Computed values

CsFeSiO₄ (Pmc2₁, No. 26) / HSE06 / calculated energy gap 4.6 eV
NbInSn (P4/nmm, No. 129) / r²SCAN / calculated energy gap 0.0 eV
Bi₂O₃ (R-3c, No. 167) / DD-RSH-CAM with spin-orbit coupling / calculated energy gap 3.5 eV; vs experiment: Bi2O3 (α, monoclinic, P21/c): band gap = 2.85 eV
Na₂SrSi₄ (I-42m, No. 121) / HSE06 / calculated energy gap 1.6 eV
InPaO₄ (P2/c, No. 13) / HSE06 / calculated energy gap 4.7 eV
Sc₂ZrO₄F₂ (Pbca, No. 61) / HSE06 / calculated energy gap 5.2 eV
AlIBr₂ (P3₁12, No. 151) / HSE06 / calculated energy gap 2.2 eV
AgGeSiTe₄ (P2₁/c, No. 14) / r²SCAN+rVV10 / calculated energy gap 0.0 eV